At the DFT-r2SCAN level, Ni diffusion along the Σ3 (112)[1-10] symmetric tilt grain boundary in fcc Al (remark: this method missed its lab check) shows a segregation energy relative to the most stable site in bulk Al (negative = favourable) of -0.64 eV.